We ran r²SCAN on LiLa2VO6 (space group C2, monoclinic) and found that its volume is 14.1 A^3/atom. We ran r²SCAN on KGdO2 (space group R-3m, rhombohedral) and found that its volume is 16.6 A^3/atom.